First-principles data

Crystal, System, Functional, Remark, s-channel spin population in the atom's projector augmented-wave sphere [electrons], p-projected spin density integrated over the atomic PAW sphere [electrons], net spin of d character in the atom's projector augmented-wave sphere [electrons]
amorphous InGaZnO4 of low density (5.24 g/cm³), "In atom (neighbours O at 2.08, 2.09, 2.21, 2.23, 2.29 and 2.56 Å; nearest metal Zn at 2.84 Å; 5.76 Å from the defect) at an O vacancy (charge +1; the missing O was bonded to 1 In, 1 Ga and 1 Zn; nearest metals In at 2.3 Å, Zn at 2.6 Å, Zn at 2.8 Å, Ga at 2.9 Å and In at 3.1 Å)", LAK on r2SCAN geometries, a learned potential made the glass; it may ionize in a larger cell; this form is never the stable one in HSE06, 0.002, 0.000, 0.000